DFT results

a learned potential, which relaxed it where DFT didn't run on monoclinic AsCdO6V (Cm) finished: average atomic volume at the MLIP-relaxed geometry = 13.04 Å³ per atom
PBE run on rhombohedral BaTe2Yb (R-3m) finished: atomic volume = 37.2 Å³ per atom